First-principles data

| formula | system | theory | remark | ΔEFS vs. neutral site + HF(g) [eV] |
|---|---|---|---|---|
| V_O near the interface of HfO2/SiO2 on Si0.5Ge0.5(001) pseudomorphically strained to Si | 0.3 Å into the Si0.5Ge0.5 from interface 1, the upper (001) face of Si0.5Ge0.5 against SiO2, total charge 0, reaction: Si-Si + HF → Si-F + H-Si | r2SCAN | one path at one site in one model; an end point may not be fully relaxed; not checked against measurements | -0.48 |